Calculated properties

the reaction Ni(acac)* → Ni* + acac* on Si-terminated NiSi2(111), acac: acetylacetonate; optB88-vdW//rev-vdW-DF2 (remark: the same calculation in rev-vdW-DF2 missed its lab check); E_TS − E_IS, with the adsorbed reactant as initial state: 0.24 eV
cubic Y2O3 (Ia-3), vacancy of O next to a vacancy of Y, charge -2, spin 1/2, on the Y site with 6 O at a mean 2.28 Å, about C1 symmetry, nucleus: Y with 5 O at 2.20 to 2.35 Å, with the most spin; HSE06 (remark: hardly checked against measurements for such a metal; the orbital term is left out, and may be large; the isotropic part lacks core polarization); ⁸⁹Y hyperfine A-tensor eigenvalue of smallest magnitude: -92.4 MHz; intermediate-magnitude principal value of the ⁸⁹Y hyperfine tensor: -93.2 MHz; ⁸⁹Y principal hyperfine coupling constant (largest in magnitude): -109 MHz
OH-terminated amorphous InGaZnO4 (6.9 OH/nm²), reaction O-In(acac)2* + H2O → O-In(OH)(acac)* + Hacac (co-reactant's ligand exchange; following O-H* + In(acac)3 → O-In(acac)2* + Hacac; the grafted In is bonded to two O of the surface), A = 1.16 nm² per surface cell; ωB97M-V//r2SCAN+rVV10 (remark: r2SCAN+rVV10 missed its lab check on barriers; a higher saddle may lie on the way; one patch of a glass that a learned potential made); kinetic barrier, largest minimum-to-TS energy rise: 1.08 eV; ΔE‡ measured from the infinitely separated reactants: 0.16 eV
HF-mediated Si–N bond cleavage in the SiF3-N(SiH3)2 cluster model of SiN_x in water, associative pathway, 4 additional explicit waters, etchant concentration 1 mol/L; ωB97M-V/SMD//B3LYP-D4 (remark: this method missed its lab check; rough, as its top isn't a saddle; ωB97M-V's Si-N barriers are far below those from measured etch rates); largest free energy barrier at 25 °C measured from the reactants or any preceding minimum: 33.9 kJ mol⁻¹; log10(k_Eyring/s⁻¹) per bond at 25 °C with 1 mol/L etchant: 6.9
cubic tantalum carbide (TaC) (Fm-3m), one added atom of iridium, on a C site, having kicked out the C atom; r²SCAN; Bader charge on Ir: -1.26 e; Ir magnetic moment: 0 μ_B; defect relaxation volume: 23.9 Å³; shortest Ir-C interatomic distance: 2.00 angstrom; shortest Ir-Ta interatomic distance: 2.43 angstrom
β-Si3N4(0001) with F and NH coverages of 6.0 and 6.0 nm⁻², respectively, ligand transfer F* + SiCl(CH3)3 → Cl* + SiF(CH3)3, which hands Cl to a top Si atom (originally bonded to 3 N and 1 F), surface area of 1.50 nm² per cell; transition-state theory on r2SCAN+rVV10 (remark: this method missed its lab check on barriers); log10 of the rate per empty site in s⁻¹ for gas-phase reactant at 1 Torr crossing the barrier at 150 °C: -25.1; log10 of the rate per empty site in s⁻¹ for gas-phase reactant at 1 Torr crossing the barrier at 250 °C: -20.3; log10 of the rate per empty site in s⁻¹ for gas-phase reactant at 1 Torr crossing the barrier at 350 °C: -17.1; common logarithm of the elementary-step rate constant in s⁻¹ at 150 °C, referenced to the adsorbed state: -18.3; common logarithm of the elementary-step rate constant in s⁻¹ at 250 °C, referenced to the adsorbed state: -12.7; common logarithm of the elementary-step rate constant in s⁻¹ at 350 °C, referenced to the adsorbed state: -8.9
initially bare Ag(111), after adsorbing 1.2 N per nm², reaction NH3(g) → N(surface) + 3/2 H2(g), 0.86 nm² cell; r2SCAN+rVV10 (remark: this method missed its lab check); integral reaction energy at this coverage, averaged from zero coverage: 3.88 eV
argutite (germanium dioxide), Ga-for-Ge substitution complexed with a Si-for-Ge substitution, charge +1, spin 1, about Cs symmetry, nucleus: O with 2 Ge at 1.86 to 1.87 Å and 1 Ga at 1.93 Å, 2.7 Å from the atom with the most spin, mean of 2 alike; HSE06; smallest-magnitude principal value of the ¹⁷O hyperfine tensor: -0.01 MHz; intermediate-magnitude principal value of the ¹⁷O hyperfine tensor: 1.69 MHz; ¹⁷O principal hyperfine coupling constant (largest in magnitude): -6.00 MHz; A_iso^core(¹⁷O): 2.22 MHz
surface reaction SiH4(ad) → SiH3(ad) + H(ad) on the Si termination of tetragonal WSi2(112) in the presence of preadsorbed Si (7.2 atoms per nm²), in-plane cell area 1.24 nm²; RPBE//rev-vdW-DF2 (remark: the reactant is unbound in this method, so this means little); E_TS − E_IS, with the adsorbed reactant as initial state: 0.88 eV
hydroxylated α-Al2O3(0001), with 15.3 bridging OH per nm², band of the O-H stretch of hydrogen-bonded OH bonded to two Al (the lower in wavenumber of 2 such; one mode per cell) at the reacting site before the step O-H* + O-Hf(OH)3* → (O)2Hf(OH)2* + H2O (earlier: HfCl4 binds at O-H and loses Cl as HCl, then H2O replaces the grafted group's Cl with OH, releasing HCl (three times)), 1.4 nm² cell; rev-vdW-DF2 (remark: such values missed their lab check in r2SCAN+rVV10); ω_harm: 3430 cm-1
one oxygen atom introduced into the amorphous Ni55W45 structure, single cell, highest saddle of the easiest percolating path, neighbours Ni 1.85, W 2.01, W 2.10, W 2.25 Å, no ZPE; PBEsol on rescaled r2SCAN geometries (remark: not checked against measurements; the glass itself settled at a site, which makes this unsure; a cell of the glass isn't fully settled; the settled glass's own saddles weren't calculated, which makes the barrier unsure; a most stable site has a host atom moved to another place, and a lower one may have been missed; for H in metallic glasses such barriers are mostly above the measured ones; a learned potential made the glass); diffusion activation energy E_D: 2.20 eV
a single Fe adatom on Zn(0001); transition-state theory on RPBE with r2SCAN+rVV10's prefactor (remark: the same calculation in r2SCAN+rVV10 missed its lab check on barriers; only a scale, as the barrier is under 3 kT); hop frequency per pathway in the easiest direction at 400 °C: 2.1e+11 s⁻¹
orthorhombic titanium monosilicide (TiSi) (Pnma), Cd impurity, chemical potentials bounded by the elemental phases or spontaneous vacancy formation, competing compounds not considered; optB86b-vdW on r2SCAN geometries (remark: not checked against measurements); equilibrium interstitial diffusion activation energy Q in the Ti-rich limit, measured from its lowest-energy site: 6.77 eV; equilibrium interstitial diffusion activation energy Q in the Si-rich limit, measured from its lowest-energy site: 5.56 eV
NaCl-type AlN with 4.17% Sr and 4.17% Zr substitution on the cation sublattice, 0 GPa, Al44Sr2Zr2N48 quasirandom supercell, single configuration; r2SCAN+rVV10; ECN of Al: 5.8; average first-shell bond length of Al: 2.037 angstrom; ECN of Zr: 6.0; average first-shell bond length of Zr: 2.159 angstrom; ECN of Sr: 6.0; average first-shell bond length of Sr: 2.312 angstrom
gallium nitride (GaN), Cd-for-Ga substitution complexed with a Si-for-Ga substitution, charge 0, C1 symmetry, local vibrational mode: the highest of 10 found about its light atoms, mainly a stretch of N-Si; RPBE at r2SCAN's lattice (remark: the defect has a further local mode, which wasn't calculated); harmonic vibrational wavenumber: 855 cm-1
amorphous form of In2O3, 72 In atoms, non-defective cell, melt-quench realization 7; HSE06 on r2SCAN geometries (remark: such values missed their lab check, which had only other elements; a learned potential made the glass); average magnitude of the ¹¹⁵In quadrupole coupling constant C_Q over all In atoms: 214 MHz; mean absolute value of C_Q (e²qQ/h) for ¹¹⁵In in the 6 InO4 polyhedra: 264 MHz; mean absolute value of C_Q (e²qQ/h) for ¹¹⁵In in the 32 InO5 polyhedra: 238 MHz; mean absolute value of C_Q (e²qQ/h) for ¹¹⁵In in the 34 InO6 polyhedra: 183 MHz
Si(111), with one Br on each top Si atom, etch step (*Si)3SiBr + MeOH(g) → (*Si)3Si(OCH3) + HBr(g) (MeOH replacing Br), 1.15 nm² cell; RPBE//r2SCAN+rVV10 (remark: r2SCAN+rVV10 missed its lab check on barriers); E_a (from the adsorbed state): 3.38 eV; transition-state energy minus the sum of the isolated reactant energies: 3.47 eV; E(TS) − E(adsorbed products): 3.26 eV; overall activation energy (maximum energy rise from any state to any later state, desorption included): 3.47 eV
clean (111) surface of Au, reaction SiH4 → SiH3* + H* (dissociative adsorption), A = 1.16 nm² per surface cell; transition-state theory on r2SCAN+rVV10 (remark: this method missed its lab check on barriers); base-10 logarithm of the per-site rate (s⁻¹, per free site) of barrier crossing from the gas at 1 Torr and 100 °C: 3.0; base-10 logarithm of the per-site rate (s⁻¹, per free site) of barrier crossing from the gas at 1 Torr and 200 °C: 3.0; base-10 logarithm of the per-site rate (s⁻¹, per free site) of barrier crossing from the gas at 1 Torr and 300 °C: 3.0; base-10 logarithm of the per-site rate (s⁻¹, per free site) of barrier crossing from the gas at 1 Torr and 400 °C: 3.1; log k (base 10, s⁻¹) referenced to the adsorbed state, T = 100 °C: 7.7; log k (base 10, s⁻¹) referenced to the adsorbed state, T = 200 °C: 8.4
single Nb atom on a suspended 1T-PtSe2 monolayer containing a single Pt vacancy, adatom arriving from the upper side, at its relaxed position; r2SCAN+rVV10; Bader charge on the Nb atom: 1.26 e; Hirshfeld atomic spin moment, Nb: 1.56 μ_B; total spin magnetic moment: 1 μ_B; nearest-neighbour Nb–Se distance: 2.46 angstrom; nearest-neighbour Nb–Pt distance: 2.65 angstrom
Ni2Al3 (P-3m1), free-standing 1.15 nm diameter [2-1-10] nanowire, 31 atoms per repeat, as Al19Ni12, 300 K, current along the wire; r²SCAN (remark: not checked against measurements); ballistic electrical conductance for a chemical potential shift of -0.2 eV: 7.11 G₀; ballistic electrical conductance for a chemical potential shift of -0.1 eV: 6.19 G₀; ballistic electrical conductance for a chemical potential shift of +0.1 eV: 6.65 G₀; ballistic electrical conductance for a chemical potential shift of +0.2 eV: 6.51 G₀
initially bare monoclinic HfO2(-111), then modified (O replaced by 2 Br: 3.1 per nm²), recoil ejection of Hf from the surface, kick along the outward normal to the Hf atom, which has 5 Hf-O and 2 Hf-Br bonds to the surface and lies 2.43 Å below the highest atom, 1.31 nm² cell at 0 K, one trajectory after a recoil of 18.24 eV, the departing fragment being the kicked atoms with any ligands that hung on them, less any that have broken away; r2SCAN molecular dynamics (remark: may be off, as the trajectory didn't conserve energy well); force pulling the departing fragment back at t = 13.35 fs: 6.92 eV/Å; force pulling the departing fragment back at t = 24.68 fs: 8.99 eV/Å; force pulling the departing fragment back at t = 40.73 fs: 7.00 eV/Å; force pulling the departing fragment back at t = 58.73 fs: 6.21 eV/Å; force pulling the departing fragment back at t = 85.73 fs: 1.53 eV/Å; force pulling the departing fragment back at t = 121.73 fs: -0.63 eV/Å
Ge(111), with one H on each top Ge atom, etch step (*Ge)3GeCl + HF(g) → (*Ge)2GeClF + *GeH (HF breaking the Ge-Ge back bond), 1.25 nm² cell; r2SCAN+rVV10; new germanium–fluorine bond length in the product: 1.77 angstrom; new germanium–hydrogen bond length in the product: 1.55 angstrom
bare Rh(111) slab, O atom (in CO; bonded to C) of the adsorbed product of the step Ni(CO)4 → Ni(CO)3* + CO*, adsorption density 1.01 nm⁻²; PBEsol ΔSCF on r2SCAN+rVV10 geometries (remark: its lab check passed, but had no case like this; the product may have lower forms); binding energy of the O 1s photoemission line (zero at the Fermi level, calibrated using one measured line): 530.43 eV
Cu_Si substitution at the coincidence-site-lattice interface between tetragonal MoSi2(110) and β-Si3N4(0001), 0.53 nm² of interface per solute atom, surface cell ratio 3:1, relative rotation 29.9°, residual Si3N4 strain 3.1% / 2.8%; PBEsol (remark: the same calculation in r2SCAN missed its lab check; an idealized interface, with no sites tried inside the Si3N4; the fracture surfaces are metastable); free-surface minus interface segregation energy per solute atom (Rice-Wang, negative = embrittling), with the solute on the MoSi2 fracture surface: -0.96 eV
C (Fd-3m), Ag on C's site, charge +2, spin 1/2, about C3v symmetry, nucleus: C with 4 C at 1.52 to 1.54 Å, 3.64 Å from the atom with the most spin, mean of 3 alike; HSE06; ¹³C hyperfine A-tensor eigenvalue closest to zero: 7.01 MHz; ¹³C hyperfine principal value A_2 (intermediate in magnitude): 7.13 MHz; largest-magnitude principal value of the ¹³C hyperfine tensor: 12.3 MHz; core contribution to A_iso(¹³C): -1.38 MHz
cubic Al3InAs4 (P-43m), interstitial W, chemically ordered alloy; r2SCAN with HSE06 band edges (remark: a lower state may be missing; a charge may not be stable); highest stable defect charge state: 3 e
monolayer of MoS2, then modified (added O: 5.7 per nm²), recoil ejection of SO3 from the surface, kick along the outward normal to the group SO3 as a whole with ligands that it shared with its neighbours, which has 1 S-Mo, 1 S-O and 1 O-Mo bonds to the surface and whose S lies 1.18 Å below the highest atom, 1.40 nm² cell at 0 K, one trajectory after a recoil of 3.903 eV; r2SCAN molecular dynamics (remark: may be off, as the trajectory didn't conserve energy well); SO3 kinetic energy perpendicular to the surface at 19.75 fs: 2.20 eV; SO3 kinetic energy perpendicular to the surface at 43.72 fs: 1.15 eV; SO3 kinetic energy perpendicular to the surface at 79.5 fs: 0.63 eV; SO3 kinetic energy perpendicular to the surface at 118.5 fs: 0.73 eV; SO3 kinetic energy perpendicular to the surface at 160.49 fs: 0.59 eV
the reactant complex of the gas-phase ligand exchange WHCl4 + BH3 → WH2Cl3 + BH2Cl, doublet; PW6B95-D3(BJ)//ωB97X-D3(BJ) (ωB97X-V for some structures) (remark: not checked against measurements; strong spin-orbit coupling is left out); H(298 K) − ΣH(free reactants, 298 K): -116.3 kJ mol⁻¹
rutile magnesium fluoride, interstitial Pt; DD-RSH-CAM (remark: a lower state may be missing; this method missed its lab check on levels); 0–0 transition energy for hole capture starting from charge state +1: 7.24 eV; reorganisation energy λ for hole capture by a centre of charge +1: 2.86 eV; average vibrational quantum for hole capture by a center of charge +1: 51 meV; lower-bound estimate of the Huang–Rhys parameter S for hole trapping in charge state +1: 56.3; classical activation energy for non-radiative capture of a hole by the defect with charge +1: 1.68 eV; peak photon energy emitted if hole capture by the +1 charge state is radiative: 4.38 eV
(Sr, Hf) co-substituted perovskite CaTiO3 (4 Sr on Ca sites and 4 Hf on Ti sites per 8 formula units), SG P1, 1 SQS cell, unstressed; r2SCAN+rVV10 (remark: not checked against measurements); average bond length d_av of Ca: 2.469 angstrom; shortest Ca bond length: 2.302 angstrom; ECoN(Ca): 6.8; maximum displacement of calcium atoms from their ideal sites: 0.53 angstrom; average bond length d_av of Sr: 2.681 angstrom; shortest Sr bond length: 2.446 angstrom
gas-phase dissociative ionization e⁻ + CoCp(thf) → Co(thf) + Cp⁺ + 2 e⁻, thf: tetrahydrofuran; PBE0-D3(BJ)//ωB97X-D3(BJ) (remark: not checked against measurements); thermodynamic threshold energy at 0 K: 11.53 eV
zinc oxide (ZnO), Re-for-Zn substitution, charge +3, spin 1, about C3v symmetry, nucleus: Re with 5 O at 1.86 to 2.10 Å, part of the defect and with the most spin; DD-PBE0 on HSE06 geometries (remark: transition-metal guests' couplings missed their lab check; the orbital term is left out, and may be large); anisotropic ¹⁸⁷Re hyperfine constant b (A∥ = a + 2b): 114 MHz